Calculated properties

amorphous InGaZnO4 of low density (5.24 g/cm³), O atom (bonded to 2 Ga and 1 Zn; 3.73 Å from the defect) at interstitial H (charge -1; as a hydroxyl; nearest metals Ga at 2.5 Å, In at 2.8 Å, Zn at 3.1 Å, Ga at 3.2 Å and Zn at 5.4 Å) / HSE06 on r2SCAN geometries (remark: such values missed their lab check; a learned potential made the glass; it may ionize in a larger cell; metals trap two of the electrons, and in HSE06 such forms are almost never as stable as charge +1; includes a lasting rearrangement of the glass) / nuclear quadrupole coupling constant C_Q of ¹⁷O 5.59 MHz